[HISS] MgBeHg2S4 in I-42m: bulk modulus = 72 GPa